| formula | system | functional | remark | magnitude of the saddle's imaginary frequency (along [010]) [THz] |
|---|---|---|---|---|
| Pd adatom on the Pd-terminated (101̄1) surface of Fe₂P-type Pd₂Si | bulk-truncated surface, most stable termination | r²SCAN | not checked against measurements; the crystal distorts easily, so it may depend on the cell; the path runs obliquely to this direction | 0.7 |